Simulation summary

| Formula | Space group | System | Theory | Result | experiment |
|---|---|---|---|---|---|
| Se1 Te3 Ti1 | Ama2, no. 40 | constrained to the HfTe₃Se lattice | DFT-HSE06 | computed bandgap 0.0 eV | - |
| Sr3Ag2Zn2P4 | P-3m1 | +1.2% biaxial strain in the (10-10) plane | DFT-r2SCAN | density of electronic states g(E) within roughly 0.4 eV on either side of the Fermi level 0.063 states/eV per atom; energy difference ΔE with respect to the unstrained lattice 2.296 meV per atom; half-trace of the in-plane stress tensor (compression negative) 1.469 GPa | - |
| Cu3Fe2Co | Pm | - | PBEsol+DMFT | long-time d-shell moment in the paramagnet (maximum over sites) 2.074 Bohr magnetons; maximum short-time (τ = 0) d-shell moment 2.478 Bohr magnetons | - |
| La2Pt4InSi3 | P-4m2 | +2% biaxial strain in the (001) plane | MACE-MPA-0 (machine-learned potential) | volume 20 Å3/atom | - |
| Pt6 W1 Zn1 | P4/mmm, no. 123 | - | DFT-HSE06 | computed bandgap 0.0 eV | - |
| Bi1 Cl5 La2 Na2 | I4/mmm, no. 139 | - | rev-vdW-DF2 | volume 34 Å3/atom | - |
| Au2Ag6Bi | Immm | - | DFT-r2SCAN | volume 19 Å3/atom | - |
| Cu1 Te2 Ti6 | P6̄2m, no. 189 | - | DFT-r2SCAN | volume 18 Å3/atom | - |
| C2 N2 S3 | Pnma, no. 62 | P = 2 GPa | rVV10 | hole conductivity effective mass (directional harmonic mean) 2.232 mₑ | - |
| 15R-silicon carbide | - | [112̄0]–[11̄00] shear strain: +2.25% | r²SCAN+D4 | computed lowest direct band-gap energy E_dir 3.635 eV | unstrained SiC (3C, F-43m): smallest direct gap 6.0 eV (298 K) |
| Hf1 Mo1 O8 Ti1 Zr1 | P222, no. 16 | - | DFT-r2SCAN | volume 11 Å3/atom | - |
| Mo4 Ta3 | I4mm, no. 107 | - | PET-OMat-S (machine-learned potential) | Debye characteristic temperature from elastic data 316.0 K | - |
| Ge2 Se1 Te1 | Cm, no. 8 | - | DFT-HSE06 | unit cell dimension a 7.544 angstrom; unit-cell edge length b 4.058 angstrom; c lattice constant 6.992 angstrom; mass density 5.751 g/cm³; mean nearest-neighbor separation 2.671 angstrom; lattice angle β of the conventional cell 108.3 deg | - |
| Be4 Cd1 S3 Te2 | Imm2, no. 44 | - | DFT-PBEsol | hole conductivity effective mass (directional harmonic mean) 0.433 mₑ | - |
| CoAgSn6 | R-3 | - | DFT-r2SCAN | density of electronic states g(E) within roughly 0.2 eV on either side of the Fermi level 0.445 states/eV per atom | - |
| BiF3 | P63/mmc | at 5 GPa | r²SCANh | computed lowest direct band-gap energy E_dir 6.844 eV; optical transition energy (median) 9.383 eV | - |